r²SCAN predicts that LaPtAg (Pmma, orthorhombic) has a mean atomic volume of 24.1 Å³/atom.
r²SCAN predicts that Sc4SbN2S (P-6m2, hexagonal) has a mean atomic volume of 15.6 Å³/atom.
r2SCAN+rVV10 predicts that BaSrAl2 (Cmcm) has a mean atomic volume of 39.5 Å³/atom.
r²SCAN gives ZrGeAs (P4/nmm, tetragonal) a mean atomic volume of 18.9 Å³/atom.